Simulation summary

According to HSE06@PBE, the (001) face of GaCl2 (Pnna) (14.2 Å film) has an E_vac − E_CBM of 2.94 eV. According to PET-OMat-S (machine-learned potential), the Si_{Ti}× defect (8-fold site) in D88 Ti5Si3 (32-atom cell, Si-rich) has a formation enthalpy of 0.36 eV. According to rev-vdW-DF2, a sheet of 2H-MoTe2 (P63/mmc) (2 layers) has a nearest-neighbor distance averaged over all atoms of 2.728 angstrom, a separation of the outermost nuclei along the surface normal of 10.71 angstrom and a mean interlayer distance of 7.088 angstrom. At the r²SCAN level, Pt3CuAl4 (R3) (remark: doubtful) shows a D(E) averaged from about 0.4 eV below to about 0.4 eV above EF of 0.211 states/eV per atom. At the rSCAN level, NaFeAs (P4/nmm) shows a D(E) averaged from about 0.4 eV below to about 0.4 eV above EF of 0.522 states/eV per atom. At the HSE06@PBE level, B6P (R-3m) shows a theoretical largest Eg near the Fermi energy of 3.193 eV and a theoretical HOMO-LUMO gap of 3.193 eV. In the lab, it shows a band gap of 3.3 eV (boron carbide type, 300 K, indirect, E perpendicular to c, optical absorption). According to GGA-PBE, AuCuSnBi (P3m1) has a mean atomic volume of 22.9 Å³/atom. According to GGA-PBEsol, the (11-20) face of Mg2CdZn2S5 (R3m) (7.9 Å film) has a surface energy per unit area of 0.49 J/m2. According to GGA-PBEsol, the Al_{Ge} defect in 2H-Ge (under +2.4% of biaxial strain in the (0001) plane, 2.08% Al) has a unit cell dimension a of 4.102 angstrom, a lattice parameter c of 6.559 angstrom, a mean dopant–neighbour distance over the 4 closest atoms of 2.497 angstrom and a relative variation of the volume per atom of -0.009 %. According to HSE06@PBE, the V_{S}× defect (site 2 of 2) in Zn2SeS (P3m1) (32-atom cell) has a theoretical largest Eg near the Fermi energy of 2.305 eV and a theoretical HOMO-LUMO gap of 2.305 eV. At the MACE-MPA-0 (machine-learned potential) level, HfWVIrO8 (Pmmm) shows a VRH shear modulus G of 69.97 GPa, a polycrystalline Young's modulus (Hill) of 187.5 GPa, a maximum phonon frequency at Γ (simulation cell) of 742.5 cm^-1 and an excess enthalpy over a mechanical mixture of Pmmm HfWV2O8 and Pmmm HfWIr2O8 of -13.09 meV atom⁻¹. At the HSE06@PBE level, a sheet of MoSSe (P-3m1) (2 layers) shows a theoretical direct band gap of 2.238 eV. According to WC, Hf4C3N (Pm-3m) has a mean atomic volume of 12.1 Å³/atom. At the DFT-LDA level, the V_{P}× defect (site 3 of 4) in Hf3Si3P8 (Imm2) (28-atom cell) shows a mean outward NN displacement Δr around the defect of -0.013 angstrom and a maximum change in position of a host atom of 0.870 angstrom. According to PW91, HfGeO4 (P2/c) (remark: doubtful) has a harmonic average of the effective mass of holes over crystal directions of 2.704 m0. At the GGA-PBE level, the (001) face of rock salt MgS (Fm-3m) (10.4 Å film) shows a theoretical energy band gap of 2.90 eV.